Computed values

MgPt₅ (space group Cmmm, no. 65), ε_[100] = -0.75%, uniaxial
functional: HISS
V/N: 14.9 Å³ per atom

YScIn2N4 (space group P4mm), +1% biaxial strain in the (001) plane
functional: HISS
calculated band gap: 2.06 eV